First-principles data

[vdW-DF] WRhPtNi (100) surface (I-4m2), 5.7 Å slab (remark: doubtful: it includes the strain energy of another functional's geometry): E_surf = 2.56 J/m2